RbKAuP [Amm2] | GW (G0W0@PBEsol) | calculated max. energy gap near E_F: 1.338 eV | calculated HOMO-LUMO gap: 1.338 eV
Mo3B2 [P4/mbm], Pd substituting for Mo (6-fold site), 1 in 18 | HSE | energy of substitution: 1.72 eV
La9ScSn2 [P4/mmm], Al_{Sn} center, sublattice concentration 1/4 | PET-MAD-S 1.6 (machine-learned potential) (remark: doubtful: it relaxed to a cell whose proportions differ from the given one's by over 8%) | energy of substitution: 1.11 eV
MgScAu2 [Fm-3m], neutral V_{Mg} center, supercell of 64 atoms | HSE | density of states within about 0.4 eV of the Fermi energy: 0.436 states/eV per atom
CaFeCoC2 [I-4m2] | r²SCAN | lattice parameter a: 3.398 Å | unit-cell parameter c: 9.960 Å
CrPO5 [Cc], neutral V_{O} center (site 1 of 5), supercell of 28 atoms | r²SCAN | total magnetization of the cell: 6 μ_B | largest single-site spin moment (m_max): 2.272 μ_B
Ta2PdAl3 (10-10) [P6_3/mmc], slab thickness = 13.4 Å | r²SCAN | E_vac − E_F: 4.21 eV
La3GeN, slab cut parallel to the (100) plane, film thickness ~10 Å, plane indexed on the ordered lattice, Ce replacing the outermost La atoms | GGA-PBEsol | mean nearest-neighbour distance: 2.531 Å | thickness t measured between outermost atomic centres: 9.359 Å | d_NN between a substituted site and the rest of the film: 2.109 Å